Crystal  Space group  Case  Functional  Remark  Result
bare Cu(111)  -  reaction Hf(OiPr)4 → Hf(OiPr)3* + OiPr* (Hf(OiPr)4 = tetraisopropoxohafnium) at a full inhibitor layer of acetylacetone (enol) (bound by Hacac → C5H7O2* + ½ H2; 2.7 per nm²), less one molecule per cell,, 1.48 nm² cell, gas at 10 Pa  transition-state theory on optB88-vdW//r2SCAN+rVV10  not checked against measurements; a product has no bond to the surface, and might desorb; from a constrained structure, not a true saddle; the inhibitors move aside, over an unknown barrier; the product can fall back, so it assumes a further step that takes 1 s; with estimated vibrations  log10 of the site-normalized net reaction rate in s⁻¹ at 150 °C, with competing channels neglected -0.1; log10 of the site-normalized net reaction rate in s⁻¹ at 250 °C, with competing channels neglected -0.9; log10 of the site-normalized net reaction rate in s⁻¹ at 350 °C, with competing channels neglected -1.4
COOH(ads) → CO(ads) + OH(ads) on mixed-terminated (Ni/Si) NiSi(111)  -  -  harmonic transition-state theory on rev-vdW-DF2  this method missed its lab check on barriers  lg(k_fwd/s⁻¹) at 200 °C 7.7; lg(k_fwd/s⁻¹) at 300 °C 8.7; lg(k_fwd/s⁻¹) at 400 °C 9.5; lg(k_rev/s⁻¹) at 300 °C, site-normalised, unit coverages 0.6
B3-type AlN with cation-site occupancies of 6.25% Zn and 2.08% W  -  fully relaxed, single Al44Zn3WN48 SQS  PBEsol  not checked against measurements  lattice constant a 4.397 Å
dried amorphous SiO2, with strained, exposed Si and 1.4 free OH per nm²  -  F atom (bonded to Si of the surface; one of 2 alike) of reacted ClF3 (split into ClFO (with O from the slab, with no bond to the surface) and 2 × F (on Si)), coverage 0.69 per nm²  HSE06 ΔSCF on r2SCAN+rVV10 geometries  its lab check passed, but had no case like this; one small patch, and a learned potential made the glass; the surface is metastable, as it has a lower form; other products may be lower  F 1s core ionization energy (relative to the vacuum level of the surface with no adsorbate, calibrated using one experimental peak) 692.43 eV
monoclinic (P21/c) HfO2 with Sr on 6.25% of the cation sites and compensating vacancies on 3.12% of the O sites  -  clamped to the polar phase's (111) plane at 0% biaxial strain, in its own lowest orientation, one quasi-random Hf30Sr2O62 cell  r2SCAN+rVV10  the monoclinic phase is strongly distorted  average volume per cation 35.28 Å^3; mean biaxial stress (tension positive) 2.8 GPa
a-Si3N4 slab terminated by NH2 (4.3 nm⁻²) and NH (4.3 nm⁻²)  -  reaction N-H* + HfCl4 → N-HfCl3* + HCl at a full inhibitor layer of hexafluoroacetylacetone (enol) (bound by Hhfac + NH2* → C5HO2F6* + NH3; 1.7 per nm²), less one molecule per cell,, 1.16 nm² periodic slab model  r2SCAN+rVV10  not checked against measurements; an unconfirmed saddle; its edge-sharing tetrahedra may be unusually reactive; one patch of a glass that a learned potential made; the slab has a lower form  apparent activation energy relative to the separated reactants -0.48 eV; energy barrier with respect to the adsorbed state 1.38 eV; ΔETS = ETS(with inhibitor) − ETS(without inhibitor), best site on each surface 0.81 eV
atomic Cl on Ru(0001)-(1×1)-H (H in fcc hollows)  -  at an adsorbate coverage of 0.99 per square nanometre  rev-vdW-DF2  -  length of the shortest adsorbate-to-surface Cl-Ru bond 2.52 Å
polar Pca2₁ phase of HfO2 with 6.25 cat.% Er and compensating vacancies on 1.56% of O sites  -  (111)-oriented film at -2% biaxial strain, single Hf30Er2O63 special quasirandom structure  r2SCAN+rVV10  -  average volume per cation 32.72 Å^3; mean displacement of the anions along the polar axis from the cubic fluorite positions 0.282 Å; mean biaxial stress (tension positive) -8.3 GPa
KB6  Pm-3m  r2SCAN structure  PBEsol  -  G/A (ballistic) across (001) 0.422 ×10¹⁵ S/m²; G/A (ballistic) across (110) 0.444 ×10¹⁵ S/m²; G/A (ballistic) across (111) 0.433 ×10¹⁵ S/m²
Ge-doped GaN (P63mc, 2.78% of N sites substituted, 1.2×10²¹ cm⁻³)  -  periodically doped with neutral impurities, r2SCAN cell parameters from before doping, excluding SOC  LAK on r2SCAN geometries  not checked against measurements  calculated band gap of the pristine host 2.704 eV
isolated neutral Au–Tl diatomic system  -  lowest potential curve found, separated-atom asymptote set to zero  scalar-relativistic PBE0  not checked against measurements  interatomic potential at 1 Å 391.0 eV; interatomic potential at 1.1 Å 252.0 eV
reaction Mo(PhEt)2* → Mo(PhEt)* + PhEt* on Mo(321)  -  PhEt: ethylbenzene  rev-vdW-DF2  this method missed its lab check; the barrier may be too low, as DFT didn't follow the whole path  Ea from the adsorbed reactant 0.33 eV; apparent activation energy relative to the gas-phase reactant -5.42 eV